Simulation summary

Ir(Me-amd)(CO)₂/H₂O process for thermal Ir ALD on Ir(111), doses: 10 Pa for 2 s then 100 Pa for 10 s, with 5 s purges, Me-amd: N,N'-dimethylacetamidinate
functional: a mean-field microkinetic model on RPBE//rev-vdW-DF2 (worse than guessing on published processes)
remark: this model missed its lab check; the model has no sink for the precursor's carbon, so any that stays limits growth; self-limited growth, with solid C favoured; growth that counts as self-limited may still rise with the dose
net Ir gain per ALD cycle at a substrate temperature of 300 °C: 0.36 atoms/nm²